Calculations on Cs4I12Pb3Sn in I4/m with DFT (PBE) yield a CsSnI3–CsPbI3 mixing energy (P4/mbm endmembers as reference) of 0.519 meV atom⁻¹ and a hole effective mass (harmonic mean over directions) of 0.202 mₑ.